DFT results

Formula & Symmetry & System & Theory & Volume [A^3/atom] \\
\hline
monoclinic C2H6Zn & P21/c & at 6 GPa & r2SCAN+D3(BJ) & 7.1 \\